Calculated properties

Compound; Space group; System; Functional; Remark; Result
gaseous Rh(O2CH)2; -; name: bis(formato)rhodium; binary-encounter-Bethe (BEB) theory on G0W0 levels//ωB97X-D3(BJ); not checked against measurements; "peak total electron-impact ionization cross section 16.1 Å²; electron energy at the peak of the ionization cross section 90 eV"
gaseous Si(OMe)3(dmp); -; name: (3-dimethylaminopropyl)trimethoxysilane; G0W0@ωB97X-D3(BJ)//ωB97X-D3(BJ); -; "binding energy of occupied level 19 (counted from the highest, with levels of like energy grouped) 15.8 eV; binding energy of occupied level 20 (counted from the highest, with levels of like energy grouped) 16.2 eV; binding energy of occupied level 21 (counted from the highest, with levels of like energy grouped) 16.4 eV; binding energy of occupied level 22 (counted from the highest, with levels of like energy grouped) 17.6 eV; binding energy of occupied level 23 (counted from the highest, with levels of like energy grouped) 18.8 eV"
dinickel silicide (Ni2Si); Pnma, no. 62; W_i defect; RPBE on r²SCAN geometries; "not checked against measurements; it pushes an atom of Ni off its site"; solution energy (against bulk W) 3.87 eV
alpha-cristobalite SiO2 (101) surface carrying 4.9 × 10¹⁴ single silanols/cm²; -; gain peak (mostly the antisymmetric Si-O stretch of O bonded to two Si) in the infrared difference spectrum (after less before, reacting groups only, field normal to the surface, 20 cm-1 line width) of the step O-H* + SiMe3Cl → O-SiMe2Cl* + CH4, supercell cross-section 1.6 nm²; r²SCAN+rVV10; "not checked against measurements; the product may have lower forms"; infrared intensity gained (per cell, as that of one line of the same height) 370 km/mol
silicon (100) surface in the 2×1 reconstruction with one fluorine atom bonded to each dimer atom; -; "surface Si atom (bonded to H and 3 Si; 1.5 Å below the adsorbate-free surface's top heavy atom) beside reacted SiH3(NiPr2) (split into C6H16FNSi (with F from the slab, with no bond to the surface) and H (on Si)), areal coverage of 0.85 per square nanometer"; r²SCAN on r²SCAN+rVV10 geometries; "other products may be lower; less sure, as electrons probably drifted into a level that the hole pulls down"; Bader charge of Si (with the core hole, counting its charge) -0.70 e
monoclinic HfO2; P21/c; C on O's site next to Mg on Hf's site, charge -1, spin 1/2, on the O site with 3 Hf at a mean 2.08 Å, about C1 symmetry, nucleus: Hf with 6 O at 2.08 to 2.31 Å and 1 C at 2.21 Å, 2.21 Å from the atom with the most spin; DD-PBE0 on HSE06 geometries; this charge is never the stable one; net spin on the atom (in its Voronoi cell) 0.017 electrons
monolayer of MoS2 with S replaced by F at 8.6 per nm²; -; recoil ejection of MoF from the surface, outward normal kick, whole MoF moiety with shared ligands, anchored by 3 Mo-S, 2 Mo-F and 2 F-Mo bonds, Mo 1.90 Å below the highest atom, 1.40 nm² cell, 0 K; RPBE on r²SCAN geometries; not checked against measurements; frozen-atom removal energy (to take neutral MoF far away with every atom frozen) 8.41 eV
bare wurtzite ZnO(10-10); -; "surface Zn atom (bonded to 3 O, and to Cl of the adsorbate; 0.1 Å below the adsorbate-free surface's top heavy atom) beside the adsorbed product of the step Si2Cl6 → SiCl3* + SiCl3* (SiCl3 = trichlorosilyl), coverage 0.75 per nm²"; HSE06 ΔSCF on r²SCAN+rVV10 geometries; "its lab check passed, but had no case like this; its calibration, in a metal, may not carry over; the product may have lower forms"; core-level Zn 2p3/2 binding energy (from the vacuum level of the adsorbate-free surface, calibrated to one measured line) 1026.42 eV
bare amorphous Al2O3; -; "surface Al atom (bonded to 3 O, and to F of the adsorbate; 0.2 Å below the adsorbate-free surface's top heavy atom) beside intact adsorbed WF6, coverage 0.90 per nm²"; r²SCAN ΔSCF on r²SCAN+rVV10 geometries; "its lab check passed, but had no case like this; one small patch, and a learned potential made the glass; partly dissociated, with a bond stretched by over 18%; its calibration, in a metal, may not carry over; at best metastable, as a reacted form is lower"; core-level Al 2p3/2 binding energy (from the vacuum level of the adsorbate-free surface, calibrated to one measured line) 80.44 eV
monoclinic ZrO2; P21/c; Sc on Zr's site, charge 0, spin 1/2, about C1 symmetry, nucleus: Sc with 7 O at 2.06 to 2.35 Å, part of the defect, 2.2 Å from the atom with the most spin; DD-PBE0 on HSE06 geometries; "transition-metal guests' couplings missed their lab check; a lower, rearranged state exists"; "isotropic ⁴⁵Sc hyperfine coupling a -11.7 MHz; axial ⁴⁵Sc hyperfine coupling b (A∥ = a + 2b) -0.31 MHz"
interstitial H in amorphous InGaZnO4 (cooling rate of 270 × 10¹² K/s); -; structure 3, 168 atoms per cell; r²SCAN + transition-state theory; "a learned potential made the glass; the activation energy is too high, to judge by measurements"; "log10 of the defect's diffusivity in cm²/s (charge +1, at 100 °C) -21.6; log10 of the defect's diffusivity in cm²/s (charge +1, at 200 °C) -17.3"
surface reaction SiH2Cl2* → SiH2Cl* + Cl* on the (110) face of CsCl-type RuSi with mixed Ru–Si termination and 16.5 preadsorbed Ru per nm²; -; cell cross-section 0.97 nm^2; optB88-vdW//rev-vdW-DF2; "the same calculation in rev-vdW-DF2 missed its lab check on clean surfaces' barriers; the surface itself rearranges; the program warned about an electronic state; a lower path, on which other bonds change too, may exist; the path may rise further; only an estimate, as no saddle converged"; energy of the transition state relative to the gas-phase reactant -0.32 eV